First-principles data

Task: estimate the optB88-vdW//rev-vdW-DF2 result for N(CH3)2* on Al/Ir-terminated IrAl(110) (remark: the same calculation in rev-vdW-DF2 missed its lab check).
Answer: formation energy (against CH4(g), NH3(g) and H2(g)) 1.31 eV

Q: What does HSE06 give for a molecule of O2 occupying an interstice in an amorphous oxide of In and Zn in the atomic ratio 1:2 (next to a void, where at charge 0 it settles as triplet-state O2, both O atoms lacking metal bonds, Fermi level at the bottom of the conduction band, O2 gas as the reference state) (remark: a learned potential made the glass; not checked against measurements, and a related check on crystals missed; without dispersion; one site in one model)?
A: The formation energy (charge 0) is 1.26 eV, the formation energy (charge -1) is 0.73 eV and the formation energy (charge -2) is 0.01 eV.

Task: estimate the optB88-vdW//rev-vdW-DF2 result for Ru(cyclo[CCHCHCHCHCH])(chd) adsorbed on Al-terminated RuAl(100) (chd: 1,3-cyclohexadiene) (remark: the same calculation in rev-vdW-DF2 missed its lab check).
Answer: formation energy (against Ru(s), CH4(g) and H2(g)) 11.07 eV

Q: What does HISS give for F on O's site in amorphous Ga-Zn oxide (Ga:Zn = 1:5) (at an O site originally bonded to Ga at 1.82 Å, Ga at 1.84 Å, Zn at 1.98 Å, Fermi level at the conduction band minimum, against ½F2 and ½O2) (remark: a learned potential made the glass; not checked against measurements; one site in one model; the ion has left its site, so it's more like an interstitial near a neutral vacancy)?
A: The formation energy (charge -1) is -0.07 eV.

Q: What does r2SCAN+rVV10//rev-vdW-DF2 give for Mo(N(CH3)2)3 adsorbed on Si-terminated hexagonal MoSi2(10-11) (remark: the same calculation in rev-vdW-DF2 missed its lab check)?
A: The formation energy (against Mo(s), CH4(g), NH3(g) and H2(g)) is 4.71 eV.

Q: What does r2SCAN+rVV10//rev-vdW-DF2 give for MoHCp2 adsorbed on Mo/N-terminated β-Mo2N(001) (remark: the same calculation in rev-vdW-DF2 missed its lab check)?
A: The formation energy (against Mo(s), CH4(g) and H2(g)) is 9.70 eV.

Task: estimate the HISS result for substitutional N at the O site in amorphous In2O3 (oxygen position formerly bound to four indium atoms at 2.12, 2.15, 2.17 and 2.47 Å, Fermi level at the bottom of the conduction band, relative to half a molecule each of N2 and O2) (remark: a learned potential made the glass; not checked against measurements, and a related check on crystals missed; one site in one model; includes a lasting rearrangement of the glass).
Answer: formation energy (charge +1) 5.10 eV

Q: What does optB88-vdW//rev-vdW-DF2 give for surface-bound SiI2N(C(CH3)(NCH(CH3)2))(CH(CH3)2) on the Si-terminated (111) facet of CoSi2 (remark: the same calculation in rev-vdW-DF2 missed its lab check)?
A: The formation energy (against CH4(g), NH3(g), SiH4(g), HI(g) and H2(g)) is 2.67 eV.